Interstitial H paired with Si substituting for Ru in Ru [P6$_3$/mmc] (96-site supercell, 2.14 Å apart, sharing 4 host neighbours, H beside 5 Ru) was studied in DFT (r2SCAN), where its shortest H-Ru interatomic distance equals 1.85 Å.